First-principles data

With HSE, we obtain for the (0 0 1) face of Rh2Pd13 [No. 2] (7.6 Å thick film) a calculated band-gap energy of 0.00 eV.
With GGA-PBEsol, we obtain for SrIr2SnSb [P4/nmm] a density of electronic states g(E) within roughly 0.4 eV on either side of the Fermi level of 0.574 states/eV per atom, an arithmetic mean of the Voigt and Reuss shear moduli of 38.84 GPa, a VRH-averaged elastic modulus E of 105.4 GPa, an elastic modulus C11 of 153.5 GPa, an elastic modulus C12 of 94.30 GPa and an elastic modulus C13 of 105.5 GPa.
With PET-MAD-S 1.6 (machine-learned potential), we obtain for Ag4Zn4InGa3 [P3m1] an arithmetic mean of the Voigt and Reuss shear moduli of 11.44 GPa, a VRH-averaged elastic modulus E of 32.62 GPa, an elastic modulus C11 of 81.14 GPa, an elastic modulus C12 of 67.20 GPa, an elastic modulus C13 of 62.42 GPa and an elastic modulus C33 of 120.5 GPa.
With HISS, we obtain for orthorhombic perovskite KNbO3 a calculated widest gap in the density of states around EF of 4.114 eV and a calculated energy gap between occupied and unoccupied states of 4.114 eV.